Computed values

When B substituting for Si next to Cu at an interstitial site in alpha-quartz SiO2 (P3_221, no. 154) (charge -1, spin 1/2, about C2 symmetry, nucleus: O with 2 Si at 1.61 to 1.62 Å, 3.39 Å from the atom with the most spin, mean of 2 alike) is calculated with r²SCAN on HSE06 geometries (remark: this charge is never the stable one; in a test radical the isotropic part was over 25% off the all-electron value), the isotropic ¹⁷O hyperfine coupling a is -6.28 MHz and the axial ¹⁷O hyperfine coupling b (A∥ = a + 2b) is -0.86 MHz. When W on Hf's site in monoclinic HfO2 (P21/c) (charge -1, spin 3/2, about C1 symmetry, nucleus: O with 2 Hf at 2.03 to 2.11 Å and 1 W at 2.11 Å, 2.11 Å from the atom with the most spin) is calculated with PBEsol on HSE06 geometries, the isotropic ¹⁷O hyperfine coupling a is 2.27 MHz, the axial ¹⁷O hyperfine coupling b (A∥ = a + 2b) is 1.29 MHz, the quadrupole coupling eQVzz/h of ¹⁷O is -2.16 MHz and the net spin on the atom (in its Voronoi cell) is 0.092 electrons.